Within PBEsol + Landauer transport, B in fcc Cu (at the Σ3 (111)[1-10] coherent twin STGB) (interstitial solute, N/A = 1.51 nm⁻²) (remark: the same calculation in r2SCAN missed its lab check on pure metals' clean boundaries; the solute hardly binds there; the solute's site lies off the boundary plane; may not be converged) is found to have a segregation-induced change in GB specific resistance of 0.0938 fΩ m², a RA of 0.120 fΩ m², a mean electron reflection probability of 11.8 % and a specific Landauer conductance (per unit area) of 0.9834 ×10¹⁵ S/m².
interstitial S at the asymmetric 52.2° grain boundary (3 -4 0)/(2 -11 10) (Σ75) in bcc Mo (site ranked 1 of 93 from the most stable by a learned potential, 0.67 solute atoms per nm²) was studied in PBEsol + Landauer transport (remark: the same calculation in r2SCAN missed its lab check on pure metals' clean boundaries), where its segregation-induced change in GB specific resistance equals 0.020 fΩ m², its RA equals 0.926 fΩ m², its electron reflection coefficient R (mean), (3 -4 0) side incidence equals 53.3 %, its electron reflection coefficient R (mean), (2 -11 10) side incidence equals 52.6 % and its specific Landauer conductance (per unit area) equals 0.5718 ×10¹⁵ S/m².
hydrogen as an impurity at the asymmetrical 70° (10 -6 -4 1)//(8 -6 -2 -9) boundary in h.c.p. ruthenium (lowest-energy structure located, 1.99 solutes per nm²) was studied in PBEsol + Landauer transport (remark: the same calculation in r2SCAN missed its lab check on pure metals' clean boundaries), where its segregation-induced change in GB specific resistance equals -0.007 fΩ m², its RA equals 0.756 fΩ m², its electron reflection coefficient R (mean), (10 -6 -4 1) side incidence equals 51.3 %, its electron reflection coefficient R (mean), (8 -6 -2 -9) side incidence equals 57.2 % and its specific Landauer conductance (per unit area) equals 0.7182 ×10¹⁵ S/m².